First-principles data

freestanding (111)-oriented nonpolar Pbcn Hf$_{0.5}$Zr$_{0.5}$O$_2$ thin film with a thickness of 5 cation layers, indices defined for lattice constants 4.9, 5.7, 5.2 Å, hafnium and zirconium occupying alternate planes, double-sided adsorption with 1 HF per side in a 48 Å² cell | r2SCAN on r2SCAN+rVV10 geometries (remark: not checked against measurements; it may have no barrier to the lower form; sensitive to the arrangement of H; only metastable) | magnitude of the vacuum potential step across the slab 0.10 eV
a free-standing (100) film of 6 cation layers cut from cubic (Fm-3m) ZrO2, with 2 H2O taken up on each face per 26 Å² cell | PBEsol on r2SCAN+rVV10 geometries (remark: not checked against measurements; the film left that phase as it relaxed, and what it became depends on the search; sensitive to the arrangement of H) | magnitude of the vacuum potential step across the slab 0.04 eV
a free-standing (111) film of 5 cation layers cut from cubic (fluorite, Fm-3m) CeO2, with 3 × (O replaced by NH) on each face per 51 Å² cell | LDA on r2SCAN+rVV10 geometries (remark: not checked against measurements; sensitive to the arrangement of H) | magnitude of the vacuum potential step across the slab 0.00 eV
a free-standing (111) film of 5 cation layers cut from cubic (Fm-3m) HfO2, with 1 HF taken up on each face per 44 Å² cell | r2SCAN on r2SCAN+rVV10 geometries (remark: not checked against measurements; the film left that phase as it relaxed, and what it became depends on the search; sensitive to the arrangement of H) | magnitude of the vacuum potential step across the slab 0.00 eV